Calculated properties

Calculations on substitutional Mg in Ge (at the measured lattice, charge -1, spin 1/2, about Cs symmetry, nucleus: Ge with 4 Ge at 2.42 to 2.46 Å, 2.42 Å from the atom with the most spin, mean of 2 alike) with DD-PBE0 on HSE06 geometries (remark: not fully relaxed; probably depends on the cell's size; sensitive to the k-mesh; the isotropic part lacks core polarization) yield an isotropic hyperfine coupling A_iso of the ⁷³Ge nucleus of 1.21 MHz and a uniaxial part (A∥ − A_iso)/2 of the Ge-73 hyperfine tensor of -1.37 MHz.